Computed values

| crystal | case | functional | remark | result |
|---|---|---|---|---|
| α-cristobalite SiO₂(101) surface with 4.9 single silanol groups per nm² | C atom (in C4H14N3Sn; bonded to 3 H and N; one of 4 alike) of the adsorbed product of the step O-Sn(NMe2)3* + NH3 → O-Sn(NH2)(NMe2)2* + HNMe2 (earlier: Sn(NMe2)4 binds at O-H and loses NMe2 as HNMe2), adsorbed at a surface density of 0.61 × 10¹⁴ per cm² | r²SCAN ΔSCF on r²SCAN+rVV10 geometries | not checked against measurements; the product may have lower forms | C 1s core-level shift relative to C bonded to 3 H and N in gas-phase Sn(NMe2)4 0.37 eV; initial-state component of the C 1s chemical shift with respect to C with one N and 3 H neighbours in tetrakis(dimethylamido)tin(IV) vapour 0.90 eV; final-state (screening) part of the C 1s shift (relative to C bonded to 3 H and N in gaseous Sn(NMe2)4) -0.53 eV |
| amorphous Al₂O₃ with a surface OH density of 7.2 nm⁻² | C atom (bonded to H, 2 C and Mg; one of 2 alike) of intact adsorbed MgCp2, adsorbed at a surface density of 0.90 × 10¹⁴ per cm² | PBEsol ΔSCF on r²SCAN+rVV10 geometries | not checked against measurements; one small patch, and a learned potential made the glass; the surface is metastable, as it has a lower form; partly dissociated, with a bond stretched by over 18%; a bond of the surface opens | C 1s XPS chemical shift vs. C bonded to H, 2 C and Mg in gaseous Cp2Mg -2.06 eV |